DFT results

## YGaO3 (C2/c), Cl substituting for O (site 1 of 3), 1 in 24
DFT (PBEsol) results
net spin magnetization integrated over the cell: 1 μ_B
maximum spin magnetic moment on a single atom: 0.068 μ_B

## CaYAuSn (F-43m, no. 216), (1 1 0) facet, 12.9 Å film
optB88-vdW results
remark: doubtful: it includes the strain energy of another functional's geometry
γ_surf: 0.81 J/m^2

## AgSCO3F3 (R-3, no. 148), two-dimensional (2D) nanosheet, 2 layers
PBEsol+D3(BJ) results
hole effective mass (harmonic mean over directions): 1.609 m0

## La3Fe2Cu2Si4 (Immm, no. 71)
GAM results
average DOS within approximately ±0.4 eV of the Fermi level: 0.763 states/eV per atom